hexagonal Si$_{2}$Ge (space group P6$_{3}$/mmc) was studied in GGA-PBEsol, where its calculated energy gap equals 0.0 eV.